{"compound": "Pb3CoRhO6", "space_group": "C2/c", "method": "PBE+U", "ΔH_f [eV atom⁻¹]": -1.30}
{"compound": "1T-hafnium(IV) selenide", "method": "r2SCAN+rVV10", "lowest optical-branch frequency at the BZ center (negative for an imaginary mode) [1/cm]": 106.5}
{"compound": "Hf2ZrTiO8", "space_group": "I-42m", "system": "(001) in-plane biaxial strain of +1%", "method": "MACE-MPA-0 (machine-learned potential)", "E_strained − E_unstrained [meV per atom]": 3.527, "mean biaxial stress (tension positive) [GPa]": 4.982}
{"compound": "GePbCSn", "space_group": "P3m1", "method": "PBE", "remark": "doubtful: it includes the strain energy of another functional's geometry", "ΔH_f [eV atom⁻¹]": 0.85}
{"compound": "BaNi2As2", "space_group": "C2/m", "system": "-2% biaxial strain in the (001) plane", "method": "CHGNet 0.3.0 (machine-learned potential)", "E_strained − E_unstrained [meV per atom]": 3.848, "mean biaxial stress (tension positive) [GPa]": -1.614}
{"compound": "Mn2AsBr", "space_group": "P3m1", "system": "on the lattice of Mn2PBr", "method": "LDA", "total DOS at the Fermi energy [states/eV per atom]": 0.941, "average electron speed at the Fermi level [10⁵ m/s]": 1.895, "spin polarization near E_F [%]": 66.16, "largest atomic spin magnetic moment [μB]": 1.048}
{"compound": "ordered PtGe0.125Si0.875", "space_group": "Pm", "system": "(100) in-plane biaxial strain of +3%", "method": "LDA", "electronic DOS in a window of about ±0.4 eV centered on the Fermi energy [states/eV per atom]": 0.291}
{"compound": "Mo", "space_group": "P63/mmc", "method": "WC", "total DOS at the Fermi energy [states/eV per atom]": 1.292, "average electron speed at the Fermi level [10⁵ m/s]": 5.289}